First-principles data

V5InC2 (space group Immm)
functional: PET-OMat-S (machine-learned potential)
softest optical mode frequency at q = 0 (negative if unstable): 112.8 1/cm

intermetallic ZrV₃ (space group P4/nmm, no. 129)
functional: SevenNet-l3i5 (machine-learned potential)
softest optical mode frequency at q = 0 (negative if unstable): 50.62 1/cm

Ga7P3As4 (space group R3m)
functional: MACE-MPA-0 (machine-learned potential)
softest optical mode frequency at q = 0 (negative if unstable): 36.38 1/cm

C4F6 (space group R-3m)
functional: r2SCAN+D3(BJ)
softest optical mode frequency at q = 0 (negative if unstable): -47.32 1/cm

intermetallic IrCu₂Al₃ (space group P-3m1, no. 164)
functional: MACE-MPA-0 (machine-learned potential)
softest optical mode frequency at q = 0 (negative if unstable): 85.15 1/cm

magnesium lead tin telluride MgPb₂SnTe₄ (space group P2/m, no. 10)
functional: MACE-MPA-0 (machine-learned potential)
softest optical mode frequency at q = 0 (negative if unstable): 28.09 1/cm

PbFI, 2D sheet, uniaxially strained in-plane by +1%, normal to a shortest lattice vector
functional: SevenNet-0 (machine-learned potential)
softest optical mode frequency at q = 0 (negative if unstable): 31.72 1/cm

ordered Hf₀.₅Zr₀.₅Si (space group P4/mmm, no. 123)
functional: DFT-PBEsol
softest optical mode frequency at q = 0 (negative if unstable): 93.36 1/cm

intermetallic Fe₃Pd₂Ni (space group Imma, no. 74)
functional: PET-OMat-S (machine-learned potential)
softest optical mode frequency at q = 0 (negative if unstable): 100.8 1/cm

ordered In₀.₄Al₀.₆P₀.₂As₀.₈ (space group Imm2, no. 44), +1% isotropic strain within the (001) plane
functional: DFT-PBEsol
softest optical mode frequency at q = 0 (negative if unstable): 48.25 1/cm

intermetallic Pt₂CuZn (space group Pmmm, no. 47)
functional: PET-OMAD-S (machine-learned potential)
softest optical mode frequency at q = 0 (negative if unstable): 84.19 1/cm

Zn4SeTe3 (space group Cmmm)
functional: PET-MAD-S 1.6 (machine-learned potential)
softest optical mode frequency at q = 0 (negative if unstable): -66.56 1/cm

LiNiO₆I (space group P312, no. 149)
functional: LDA+U
softest optical mode frequency at q = 0 (negative if unstable): 177.0 1/cm

1T-MnTe2 (space group P-3m1)
functional: vdW-DF-cx
softest optical mode frequency at q = 0 (negative if unstable): 93.88 1/cm

ordered ZnAs₀.₇₅P₁.₂₅ (space group P1, no. 1)
functional: PET-OMat-S+D3(BJ) (machine-learned potential)
softest optical mode frequency at q = 0 (negative if unstable): 70.29 1/cm

ordered Be₃Cd₀.₅Hg₀.₅Te₄ (space group F-43m, no. 216)
functional: MACE-MPA-0 (machine-learned potential)
softest optical mode frequency at q = 0 (negative if unstable): 43.11 1/cm